compound	space group	case	theory	E_form (mid-gap Fermi level, growth conditions favoring the defect) [eV]
monoclinic As2Se3	P21/c	Be on As's site	the study of a defect (r²SCAN+rVV10, against HSE06's band edges, with one trapped carrier's self-interaction removed)	1.05